Simulation summary

orthorhombic NbVMo2 [Pmma] | DFT-r2SCAN | average Bader volume per Nb atom 14.8 Å^3 | average Bader volume per V atom 11.1 Å^3 | average Bader volume per Mo atom 18.1 Å^3
orthorhombic V2MoCr3 [Cmmm] | DFT-r2SCAN | cell volume per atom 13.1 Å³ per atom
monoclinic Tl2Cr2TaSe6 [C2/m] | r2SCAN+rVV10 | Cr atomic magnetic moment μ(Cr) 3.04 μB | Ta atomic magnetic moment μ(Ta) 0.49 μB
orthorhombic SrCo2AsN [Cmcm] | DFT-r2SCAN | magnitude of the Co quadrupole coupling constant 41.7 MHz | max. NQR freq. (Co) 8.93 MHz | principal EFG component V_zz at the As site -1.70 ×10²¹ V/m² | As quadrupolar asymmetry parameter η_Q 0.37 | magnitude of the As quadrupole coupling constant 12.8 MHz | max. NQR freq. (As) 6.53 MHz
trigonal Pd3Pt4Ag2 [P3m1] | DFT-r2SCAN | Pd 4d electron count per atom (filled states) 9.3 | occupied Pd 4d band centre relative to E_F -2.47 eV | Pt 5d electron count per atom (filled states) 9.0 | occupied Pt 5d band centre relative to E_F -3.06 eV | Ag 4d electron count per atom (filled states) 9.9 | occupied Ag 4d band centre relative to E_F -4.47 eV
LaB6 [Pm-3m] | DFT-r2SCAN (remark: metallic, and in good metals electrons carry most of the heat) | Wiedemann–Franz electronic thermal conductivity at 300 K 100 W/mK | Pugh's ductility index (B/G) 1.29 | longitudinal sound velocity 8.82 km s⁻¹ | shear-wave speed c_s 5.44 km s⁻¹ | average sound velocity 6.00 km s⁻¹ | Debye temperature (Θ_D) 823 K | amorphous limit of the lattice thermal conductivity 2.3 W/mK; vs experiment: Debye temperature 404 K (298 K, from elastic constants, derived from measured elastic constants)
trigonal SrCaZn2Ga2 [P-3m1] | DFT-r2SCAN | wavelength of the dip in R(λ) 410 nm | R at the reflectance dip 42 %
V5Ni7 [C2/m] | DFT-r2SCAN | d_NN(V–V) 2.45 angstrom | NN V–Ni separation 2.46 angstrom